Ruddlesden-Popper SnBa₂O₄ (I4/mmm) (temperature: 300) was studied in Boltzmann equation in PET-MAD, on a structure that the potential relaxed and DFT didn't, where its average lattice thermal conductivity at 300 K from the Boltzmann transport equation with a machine-learned potential equals 6.46 W/mK, its MLIP-BTE lattice thermal conductivity κ_L in the best-conducting direction at 300 K equals 6.96 W/mK, its lattice thermal conductivity along the least conductive direction at 300 K (BTE, machine-learned potential) equals 5.47 W/mK, its κ_L anisotropy (max/min) at 300 K from the phonon BTE with an ML potential equals 1.27, its average isotopically pure lattice thermal conductivity at 300 K (BTE, machine-learning potential) equals 6.50 W/mK and its average fractional linewidth Γ/ω at T = 300 K from the phonon BTE with an ML potential equals 2.20 %.
Within strained cells' levels (r²SCAN, without spin-orbit coupling), HgS (Pnma) (temperature: 900, bands: hse06, carriers: electrons, doping: 19) is found to have a conduction-band deformation potential of 2.9 eV.
CoSbS (Pbca) was studied in DFT (r2SCAN), where its enthalpy of formation equals -0.4 eV atom⁻¹.
Te₈S (C2) was studied in DFT (r2SCAN), where its ρ equals 5.53 g/cc, its energy relative to competing phases equals 12 meV per atom and its cohesion energy equals 2.33 eV atom⁻¹.
SrZnSbH (R-3m) was studied in DFT (r2SCAN), where its enthalpy of formation equals -0.6 eV atom⁻¹.
SnSb2Te4 (R-3m) (temperature: 600, bands: hse06) was studied in Boltzmann transport at a constant relaxation time (r²SCAN's bands fitted to HSE06's, with spin-orbit coupling), where its thermopower of the undoped material at 600 K equals 81 μV K⁻¹.
Within DFT (r2SCAN), a (110) slab of Ga₂Ge₂Se (I4₁/amd) is found to have a surface energy per unit area of 0.8 J m-2.
Within DFT (r2SCAN), Si₂ON₂ (Imm2) is found to have a magnetization M of 0.0 μB/atom.
Within r²SCAN+rVV10, TlAgBi2SnSe2S3 (R3m) is found to have a mean atomic volume of 25 Å^3/atom.
Within r²SCAN+U, NbVO4 (I41md) is found to have a shear modulus of 98 GPa and a modulus of elasticity in tension of 257 GPa.
Within DFT (r2SCAN), Ra₇ThB₆O₁₈ (R3̄) is found to have a magnetization M of 0.0 μB/atom.
RuBa₄O₆ (R3̄c) was studied in hybrid DFT (HSE06), where its HSE06 maximum zone-center phonon frequency without the non-analytical term correction equals 555 cm-1, its band strength A of the most intense infrared absorption with the HSE06 hybrid functional equals 2518 km/mol per formula unit, its volume-normalised total infrared band strength at the HSE06 level equals 44.17 km/mol per Å³, its relative contribution of the most intense peak to the total infrared intensity at the HSE06 level equals 30 % and its position of the strongest IR peak (HSE06) equals 409 cm-1.
Within r²SCAN+rVV10, CuBiSe₂ (Fd3̄m) is found to have a ρ of 8.11 g/cc and a cohesion energy of 3.25 eV atom⁻¹.
Within DFT (r2SCAN), Zr5Ta2Nb5O5N15 (Cm) is found to have a ρ of 6.09 g/cc, an energy relative to competing phases of 10 meV per atom and a cohesion energy of 6.92 eV atom⁻¹.
Within DFT (r2SCAN), IrHg₃O₆ (R3̄) is found to have a ρ of 9.80 g/cc, an energy relative to competing phases of 78 meV per atom and a cohesion energy of 3.03 eV atom⁻¹.
Within DFT (r2SCAN), LiAlW2Si3N8 (Cm) is found to have an enthalpy of formation of -1.1 eV atom⁻¹.
Within HSE06, on the structure from r²SCAN+U+rVV10, of the electrons alone, at long wavelengths, WVSe₂S₂ (P6̄m2) is found to have a n_max − n_min of 1.682 and a refraction index of 3.625.
Within DFT (r2SCAN), Zr₁₂AlScN₁₆ (P4/mmm) is found to have a ρ of 6.25 g/cc, an energy relative to competing phases of 43 meV per atom, a cohesion energy of 6.92 eV atom⁻¹ and an electronic DOS g(E_F) of 0.15 per eV per atom.
NaNbS2 (P63/mmc) was studied in r²SCAN+rVV10, where its ρ equals 4.23 g/cc, its energy relative to competing phases equals -61 meV per atom and its cohesion energy equals 4.96 eV atom⁻¹.
Within DFT (r2SCAN), NiCuAl4 (P4/mmm) is found to have an enthalpy of formation of -0.3 eV atom⁻¹.
Within hybrid DFT (HSE06), GaInZnO₄ (Imma) is found to have a calculated E_g^dir of 3.39 eV, a ρ of 6.46 g/cc and an energy relative to competing phases of 47 meV per atom. When GaInZnO4 (R-3m) is measured, the band gap is 3.5 eV (single crystal) and the density is 6.1 g/cm³ (single crystal, epitaxial film, X-ray reflectivity).
BiTlS₄ (Pcca) was studied in r²SCAN+rVV10, where its enthalpy of formation equals -0.3 eV atom⁻¹.
In₂AuLa₆ (P6̄2m) was studied in DFT (PBEsol), where its enthalpy of formation equals -0.4 eV atom⁻¹.
A (112̄1) slab of hexagonal C40 TiSi₂ was studied in DFT (r2SCAN), where its WF equals 4.1 eV. Measurements on TiSi2 (Fddd) find a work function of 4 eV.